Computed values

An O atom (bonded to 3 Ga; to 2 Ga and 1 Zn without the defect; 2.29 Å from the defect) at an O vacancy holding two H (charge +2; as one H on metal and a hydroxyl; the missing O was bonded to 3 Ga; nearest metals Ga at 1.9 Å, Ga at 2.0 Å, Ga at 2.1 Å, Zn at 3.0 Å and Ga at 3.1 Å) in amorphous ternary oxide containing gallium and zinc in a mole ratio of 5 to 1 was studied in LAK on r2SCAN geometries (remark: such values missed their lab check; a learned potential made the glass), where its ¹⁷O quadrupole coupling constant (C_Q) equals 6.94 MHz. An O atom (bonded to 3 In; 2.91 Å from the defect) at an O vacancy holding one H (charge +1; as H on metal; the missing O was bonded to 4 In; nearest metals In at 2.1 Å, In at 2.2 Å, In at 2.3 Å, In at 2.8 Å and In at 3.8 Å) in a-In–Ga–Zn–O with cation ratio In:Ga:Zn = 4:1:1 was studied in DFT (r2SCAN) (remark: such values missed their lab check; a learned potential made the glass), where its ¹⁷O quadrupole coupling constant (C_Q) equals 4.85 MHz and its asymmetry parameter η of the electric field gradient tensor equals 0.66. An O atom (bonded to 2 Ga and 2 Zn; 2.93 Å from the defect) at interstitial H (charge -1; as a hydroxyl; nearest metals Ga at 2.5 Å, Zn at 2.6 Å, Ga at 2.7 Å, Zn at 2.7 Å and Zn at 2.7 Å) in amorphous Ga-Zn oxide (Ga:Zn = 1:2) was studied in LAK on r2SCAN geometries (remark: such values missed their lab check; a learned potential made the glass; metals trap two of the electrons, and in HSE06 such forms are almost never as stable as charge +1), where its ¹⁷O quadrupole coupling constant (C_Q) equals 4.32 MHz. An O atom (bonded to 3 Ga; 3.64 Å from the defect) at interstitial H (charge -1; as H on metal; nearest metals Ga at 1.7 Å, Ga at 1.8 Å, Ga at 2.6 Å, Ga at 2.9 Å and Ga at 3.2 Å) in amorphous Ga2O3 was studied in LAK on r2SCAN geometries (remark: such values missed their lab check; a learned potential made the glass; usually not the lowest form at this charge), where its ¹⁷O quadrupole coupling constant (C_Q) equals 3.16 MHz. An O atom (bonded to 3 In and 1 Ga; 3.00 Å from the defect) at an O vacancy holding one H (charge -1; as H on metal; the missing O was bonded to 1 Ga and 3 Zn; nearest metals Ga at 1.8 Å, Zn at 1.9 Å, Zn at 2.5 Å, Zn at 2.9 Å and Zn at 3.3 Å) in a-In–Ga–Zn–O with cation ratio In:Ga:Zn = 2:1:3 was studied in DFT (r2SCAN) (remark: such values missed their lab check; a learned potential made the glass; it may ionize in a larger cell; metals trap two of the electrons, and in HSE06 such forms are almost never as stable as charge +1; the sign means little, as η is near 1), where its ¹⁷O quadrupole coupling constant (C_Q) equals 1.95 MHz and its asymmetry parameter η of the electric field gradient tensor equals 0.92. An O atom (neighbours Ga at 1.91 Å (which has 4 O), Ga at 1.98 Å (5 O), In at 2.27 Å (6 O), In at 2.40 Å (3 O); 2.51 Å from the defect) at an O vacancy with one H 2.6 Å away (charge -1; as H on metal; the missing O was bonded to 2 In and 1 Ga; the metals nearest to the vacant site are In at 1.4 Å, In at 1.9 Å, Ga at 2.2 Å, In at 3.4 Å and In at 3.4 Å) in amorphous ternary oxide containing indium and gallium in a mole ratio of 2 to 1 was studied in HSE06 on r2SCAN geometries (remark: such values missed their lab check; a learned potential made the glass; metals trap two of the electrons, and in HSE06 such forms are almost never as stable as charge +1), where its ¹⁷O quadrupole coupling constant (C_Q) equals -4.57 MHz and its asymmetry parameter η of the electric field gradient tensor equals 0.58. An O atom (neighbours Ga at 1.85 Å (which has 5 O), In at 2.09 Å (5 O), In at 2.12 Å (4 O); 2.53 Å from the defect) at an O vacancy holding one H (charge +1; as H on metal; the missing O was bonded to 2 In, 1 Ga and 1 Zn; nearest metals In at 2.0 Å, In at 2.1 Å, Ga at 2.7 Å, Zn at 2.9 Å and Zn at 3.0 Å) in a-In–Ga–Zn–O with cation ratio In:Ga:Zn = 3:2:1 was studied in DFT (r2SCAN) (remark: such values missed their lab check; a learned potential made the glass), where its ¹⁷O quadrupole coupling constant (C_Q) equals 5.07 MHz and its asymmetry parameter η of the electric field gradient tensor equals 0.04. Within HSE06 on r2SCAN geometries, an O atom (bonded to 2 In and 1 Ga at 1.84 to 2.33 Å) in a-In–Ga–Zn–O with cation ratio In:Ga:Zn = 1:4:1 (defect-free, quenched sample 5) (remark: such values missed their lab check; a learned potential made the glass) is found to have a ¹⁷O quadrupole coupling constant (C_Q) of 4.84 MHz. An O atom (bonded to 1 In, 1 Ga and 1 Zn at 1.90 to 2.10 Å) in a-In–Ga–Zn–O with cation ratio In:Ga:Zn = 1:2:1 (defect-free, quenched sample 5) was studied in HSE06 on r2SCAN geometries (remark: such values missed their lab check; a learned potential made the glass), where its ¹⁷O quadrupole coupling constant (C_Q) equals 4.73 MHz. An O atom (bonded to 3 Ga; 2.71 Å from the defect) at interstitial H (charge -1; as H on metal; nearest metals Zn at 1.7 Å, Zn at 1.7 Å, Ga at 3.1 Å, Ga at 3.2 Å and Ga at 3.4 Å) in amorphous ternary oxide containing gallium and zinc in a mole ratio of 1 to 1 was studied in LAK on r2SCAN geometries (remark: such values missed their lab check; a learned potential made the glass; usually not the lowest form at this charge), where its ¹⁷O quadrupole coupling constant (C_Q) equals 4.97 MHz. Within LAK on r2SCAN geometries, an O atom (bonded to 2 In, 1 Ga and 1 Zn; 3.41 Å from the defect) at interstitial H (charge -1; as H on metal; nearest metals In at 1.8 Å, In at 1.9 Å, In at 3.1 Å, In at 3.3 Å and Ga at 3.4 Å) in a-In–Ga–Zn–O with cation ratio In:Ga:Zn = 3:1:1 (remark: such values missed their lab check; a learned potential made the glass; usually not the lowest form at this charge) is found to have a ¹⁷O quadrupole coupling constant (C_Q) of -2.12 MHz. Within LAK on r2SCAN geometries, an O atom (bonded to 3 Ga; to 1 In and 3 Ga without the defect; 3.64 Å from the defect) at an O vacancy (charge 0; the missing O was bonded to 1 In and 2 Ga; nearest metals In at 1.4 Å, Ga at 1.5 Å, Ga at 2.5 Å, In at 3.4 Å and Ga at 3.6 Å) in amorphous ternary oxide containing indium and gallium in a mole ratio of 1 to 5 (remark: such values missed their lab check; a learned potential made the glass) is found to have a ¹⁷O quadrupole coupling constant (C_Q) of 5.25 MHz. Within DFT (r2SCAN), an O atom (bonded to 2 Ga and 1 Zn; 3.11 Å from the defect) at an O vacancy holding one H (charge +1; as H on metal; the missing O was bonded to 3 Ga; nearest metals Ga at 1.6 Å, Ga at 2.7 Å, Ga at 3.2 Å, Ga at 3.4 Å and Zn at 3.4 Å) in amorphous ternary oxide containing gallium and zinc in a mole ratio of 2 to 1 (remark: such values missed their lab check; a learned potential made the glass; the sign means little, as η is near 1) is found to have a ¹⁷O quadrupole coupling constant (C_Q) of -5.13 MHz and an asymmetry parameter η of the electric field gradient tensor of 0.96. Within HSE06 on r2SCAN geometries, an O atom (bonded to 1 In, 1 Ga and 1 Zn; 3.05 Å from the defect) at an O vacancy holding one H (charge +1; as H on metal; the missing O was bonded to 1 Ga and 3 Zn; nearest metals Zn at 1.8 Å, Zn at 1.8 Å, Zn at 2.2 Å, Ga at 2.7 Å and Zn at 3.3 Å) in a-In–Ga–Zn–O with cation ratio In:Ga:Zn = 1:1:2 (remark: such values missed their lab check; a learned potential made the glass) is found to have a ¹⁷O quadrupole coupling constant (C_Q) of 4.22 MHz. Within LAK on r2SCAN geometries, an O atom (bonded to 1 In, 1 Ga and 1 Zn; 3.70 Å from the defect) at interstitial H (charge +1; as a hydroxyl; nearest metals Zn at 2.6 Å, In at 2.6 Å, Ga at 2.6 Å, In at 2.7 Å and Zn at 2.8 Å) in amorphous InGaZnO4 (remark: such values missed their lab check; a learned potential made the glass; includes a lasting rearrangement of the glass) is found to have a ¹⁷O quadrupole coupling constant (C_Q) of 4.38 MHz. An O atom (bonded to 1 In and 3 Zn; 2.65 Å from the defect) at an O vacancy holding one H (charge -1; as H on metal; the missing O was bonded to 1 In and 3 Zn; nearest metals Zn at 1.8 Å, Zn at 2.0 Å, Zn at 2.2 Å, In at 2.7 Å and Zn at 3.0 Å) in amorphous ternary oxide containing indium and zinc in a mole ratio of 1 to 5 was studied in DFT (r2SCAN) (remark: such values missed their lab check; a learned potential made the glass; it may ionize in a larger cell; metals trap two of the electrons, and in HSE06 such forms are almost never as stable as charge +1; includes a lasting rearrangement of the glass), where its ¹⁷O quadrupole coupling constant (C_Q) equals 1.29 MHz and its asymmetry parameter η of the electric field gradient tensor equals 0.70. Within DFT (r2SCAN), an O atom (bonded to 4 Zn; 3.32 Å from the defect) at interstitial H (charge -1; as H on metal; nearest metals Zn at 1.6 Å, Zn at 1.8 Å, Ga at 2.5 Å, Zn at 3.1 Å and In at 3.2 Å) in a-In–Ga–Zn–O with cation ratio In:Ga:Zn = 1:3:6 (remark: such values missed their lab check; a learned potential made the glass; usually not the lowest form at this charge) is found to have a ¹⁷O quadrupole coupling constant (C_Q) of 2.69 MHz and an asymmetry parameter η of the electric field gradient tensor of 0.64. Within DFT (r2SCAN), an O atom (bonded to 1 In and 2 Ga; 3.73 Å from the defect) at an O vacancy (charge 0; the missing O was bonded to 1 In and 2 Ga; nearest metals In at 1.5 Å, Ga at 1.8 Å, Ga at 2.5 Å, Ga at 3.0 Å and Ga at 3.6 Å) in amorphous ternary oxide containing indium and gallium in a mole ratio of 1 to 1 (remark: such values missed their lab check; a learned potential made the glass) is found to have a ¹⁷O quadrupole coupling constant (C_Q) of 4.52 MHz and an asymmetry parameter η of the electric field gradient tensor of 0.40. An O atom (bonded to 3 In and 1 Zn; 3.27 Å from the defect) at interstitial H (charge -1; as H on metal; nearest metals Zn at 1.6 Å, Zn at 2.2 Å, Zn at 2.7 Å, In at 2.8 Å and Zn at 3.0 Å) in amorphous ternary oxide containing indium and zinc in a mole ratio of 2 to 1 was studied in LAK on r2SCAN geometries (remark: such values missed their lab check; a learned potential made the glass; usually not the lowest form at this charge; includes a lasting rearrangement of the glass; the sign means little, as η is near 1), where its ¹⁷O quadrupole coupling constant (C_Q) equals -1.82 MHz. Within LAK on r2SCAN geometries, an O atom (bonded to 1 In and 2 Ga; 2.99 Å from the defect) at an O vacancy holding one H (charge +1; as H on metal; the missing O was bonded to 1 In and 2 Ga; nearest metals Ga at 1.6 Å, In at 2.5 Å, Ga at 2.8 Å, Ga at 2.8 Å and In at 3.2 Å) in a-In–Ga–Zn–O with cation ratio In:Ga:Zn = 2:3:1 (remark: such values missed their lab check; a learned potential made the glass; includes a lasting rearrangement of the glass) is found to have a ¹⁷O quadrupole coupling constant (C_Q) of 4.47 MHz. Within DFT (r2SCAN), an O atom (bonded to 3 In and 1 Zn; 3.68 Å from the defect) at interstitial H (charge -1; as a hydroxyl; nearest metals Zn at 2.4 Å, Zn at 2.5 Å, Zn at 2.8 Å, Zn at 2.8 Å and Zn at 2.8 Å) in amorphous In-Zn oxide (In:Zn = 1:1) (remark: such values missed their lab check; a learned potential made the glass; it may ionize in a larger cell; metals trap two of the electrons, and in HSE06 such forms are almost never as stable as charge +1) is found to have a ¹⁷O quadrupole coupling constant (C_Q) of -2.28 MHz and an asymmetry parameter η of the electric field gradient tensor of 0.48. An O atom (bonded to 4 In; 3.23 Å from the defect) at an O vacancy holding two H (charge 0; as two H on metals; the missing O was bonded to 2 Ga and 1 Zn; nearest metals Ga at 1.6 Å, Ga at 2.1 Å, Zn at 2.1 Å, Ga at 3.2 Å and In at 3.5 Å) in a-In–Ga–Zn–O with cation ratio In:Ga:Zn = 10:1:1 was studied in DFT (r2SCAN) (remark: such values missed their lab check; a learned potential made the glass; includes a lasting rearrangement of the glass), where its ¹⁷O quadrupole coupling constant (C_Q) equals -1.97 MHz and its asymmetry parameter η of the electric field gradient tensor equals 0.46. Within DFT (r2SCAN), an O atom (bonded to 1 Ga and 2 Zn; to 1 Ga and 3 Zn without the defect; 2.61 Å from the defect) at an O vacancy holding one H (charge -1; as H on metal; the missing O was bonded to 1 Ga and 3 Zn; nearest metals Zn at 1.6 Å, Zn at 2.2 Å, Zn at 2.2 Å, Ga at 2.3 Å and Zn at 3.3 Å) in amorphous ternary oxide containing gallium and zinc in a mole ratio of 1 to 5 (remark: such values missed their lab check; a learned potential made the glass; it may ionize in a larger cell; metals trap two of the electrons, and in HSE06 such forms are almost never as stable as charge +1) is found to have a ¹⁷O quadrupole coupling constant (C_Q) of 5.67 MHz and an asymmetry parameter η of the electric field gradient tensor of 0.51. Within HSE06 on r2SCAN geometries, an O atom (bonded to 1 In and 2 Ga at 1.82 to 2.14 Å) in amorphous ternary oxide containing indium and gallium in a mole ratio of 3 to 1 (defect-free, quenched sample 7) (remark: such values missed their lab check; a learned potential made the glass) is found to have a ¹⁷O quadrupole coupling constant (C_Q) of 4.98 MHz. An O atom (bonded to 4 Zn; 3.81 Å from the defect) at an O vacancy holding two H (charge 0; as two H on metals; the missing O was bonded to 1 In and 3 Zn; nearest metals In at 2.0 Å, Zn at 2.1 Å, Zn at 2.1 Å, Zn at 2.3 Å and In at 3.3 Å) in amorphous ternary oxide containing indium and zinc in a mole ratio of 1 to 3 was studied in HSE06 on r2SCAN geometries (remark: such values missed their lab check; a learned potential made the glass), where its ¹⁷O quadrupole coupling constant (C_Q) equals 1.62 MHz. Within HSE06 on r2SCAN geometries, an O atom (bonded to 3 In and 1 Zn at 2.00 to 2.23 Å) in amorphous In-Zn oxide (In:Zn = 5:1) (defect-free, quenched sample 3) (remark: such values missed their lab check; a learned potential made the glass) is found to have a ¹⁷O quadrupole coupling constant (C_Q) of -3.14 MHz. An O atom (bonded to 2 In and 2 Ga; 3.68 Å from the defect) at interstitial H (charge -1; as a hydroxyl; nearest metals Ga at 2.4 Å, Ga at 2.5 Å, Ga at 2.7 Å, Ga at 2.8 Å and In at 3.2 Å) in amorphous ternary oxide containing indium and gallium in a mole ratio of 1 to 2 was studied in LAK on r2SCAN geometries (remark: such values missed their lab check; a learned potential made the glass; it may ionize in a larger cell; metals trap two of the electrons, and in HSE06 such forms are almost never as stable as charge +1; the sign means little, as η is near 1), where its ¹⁷O quadrupole coupling constant (C_Q) equals 3.54 MHz. Within HSE06 on r2SCAN geometries, an O atom (bonded to 1 In and 4 Zn; 3.00 Å from the defect) at interstitial H (charge -1; as H on metal; nearest metals Zn at 1.9 Å, In at 1.9 Å, Zn at 1.9 Å, Zn at 3.2 Å and Zn at 3.2 Å) in amorphous In-Zn oxide (In:Zn = 1:2) (remark: such values missed their lab check; a learned potential made the glass; usually not the lowest form at this charge; includes a lasting rearrangement of the glass) is found to have a ¹⁷O quadrupole coupling constant (C_Q) of -1.73 MHz. An O atom (bonded to 2 In and 2 Zn at 1.99 to 2.34 Å) in a-In–Ga–Zn–O with cation ratio In:Ga:Zn = 5:1:6 (defect-free, quenched sample 6) was studied in DFT (r2SCAN) (remark: such values missed their lab check; a learned potential made the glass), where its ¹⁷O quadrupole coupling constant (C_Q) equals -2.08 MHz and its asymmetry parameter η of the electric field gradient tensor equals 0.76.